When a tantalum atom occupying an aluminum lattice site (TaAl) in wurtzite AlN (space group #186) (charge -1, spin 3/2, about Cs symmetry, nucleus: N with 4 Al at 1.85 to 1.91 Å, 3.53 Å from the atom with the most spin) is calculated with HSE06 (remark: sensitive to the k-mesh), the ¹⁴N principal hyperfine coupling constant (smallest in magnitude) is 11.2 MHz, the ¹⁴N principal hyperfine coupling constant (middle by magnitude) is 11.2 MHz, the ¹⁴N HFC tensor principal value of greatest magnitude is 13.9 MHz and the core spin-polarisation contribution to the ¹⁴N Fermi contact term is -0.62 MHz. We ran HSE06 on a vacancy–carbon defect pair (VB–CB) in h-BN (space group #194) (at the measured lattice, charge -1, spin 1/2, about Cs symmetry, nucleus: N with 2 B at 1.39 Å, with the most spin) and found that its ¹⁴N principal hyperfine coupling constant (smallest in magnitude) is 81.5 MHz, its ¹⁴N principal hyperfine coupling constant (middle by magnitude) is 84.8 MHz, its ¹⁴N HFC tensor principal value of greatest magnitude is 151 MHz and its core spin-polarisation contribution to the ¹⁴N Fermi contact term is -22.2 MHz. When Cd on Ga's site next to Sn on Ga's site in wurtzite GaN (space group P63mc) (charge +1, spin 1/2, about Cs symmetry, nucleus: N with 3 Ga at 1.90 to 1.92 Å and 1 Cd at 2.13 Å, 3.57 Å from the atom with the most spin, mean of 2 alike) is calculated with HSE06, the ¹⁴N principal hyperfine coupling constant (smallest in magnitude) is -1.24 MHz, the ¹⁴N principal hyperfine coupling constant (middle by magnitude) is -1.28 MHz, the ¹⁴N HFC tensor principal value of greatest magnitude is 7.94 MHz and the core spin-polarisation contribution to the ¹⁴N Fermi contact term is -3.05 MHz.